Computed values

We ran RPBE on Ba3SnTi2O9 (P4/mmm, No. 123) (remark: doubtful) and found that its direction-averaged hole mass mh (harmonic mean) is 1.174 m₀. We ran MACE-MPA-0 (machine-learned potential) on fluorite-type AuGa2 and found that its bulk modulus is 67 GPa. When CdInAlO4 (R3m, No. 160) ((0001) in-plane biaxial strain of +1.5%, no out-of-plane cell relaxation) is calculated with DFT (LDA) (remark: doubtful), the direction-averaged hole mass mh (harmonic mean) is 2.806 m₀. We ran PBEsol+D3(BJ) on CdZnTe2 (P-4m2, No. 115) and found that its volume is 29.8 A^3/atom. We ran PBE+U on Mg2CoNb2O8 (C2/c) and found that its magnetic moment per atom is 0.23 μB per atom. When TiCoAl2 (Fm-3m, No. 225) is calculated with DFT-PBE, the wavenumber of the lowest-lying optical phonon at the Brillouin zone centre (negative if imaginary) is 137.0 cm-1. When Al3InP4 (P-43m, No. 215) ([001] axis strained uniaxially by -0.5%) is calculated with PBE+D3(BJ), the E(ε) − E(0) is 0.126 meV atom⁻¹ and the uniaxial stress σ (positive in tension) is -0.375 GPa. When PdCu3InBi (P-6m2, No. 187) (at 4 gigapascals) is calculated with DFT-r2SCAN, the a-axis lattice constant is 4.537 Å, the c-axis length is 5.532 Å, the density is 10.45 g/cm^3, the average nearest-neighbor distance is 2.594 Å, the shortest Bi–neighbor distance in the first coordination shell is 2.619 Å and the maximum first-shell Bi–neighbour separation r_max is 3.016 Å.